Simulation summary

near-interface Ge vacancy in GeO2/Ge(001), 7.9 Å on the Ge side of interface 1, site bonded to 4 Ge atoms / HSE06 (remark: one site in one model; not converged with the cell's size; this method missed its lab check) / E − E_v of Ge for the vertical 0 → -1 transition: 0.15 eV / E_relax after vertical transition (0 → -1): 0.10 eV / E − E_v of Ge for the vertical -1 → 0 transition: -0.04 eV / E_relax after vertical transition (-1 → 0): 0.09 eV / configuration coordinate displacement ΔQ for the 0/-1 transition: 3.0 amu^½ Å